* CSi7 (Amm2), +2.4% biaxial strain in the (100) plane, other dimensions held: GFN1-xTB (tight binding) density of states within about 0.2 eV of the Fermi level 0.135 states/eV per atom, energy relative to the unstrained cell 14.77 meV/atom, mean in-plane stress, positive in tension 5.072 GPa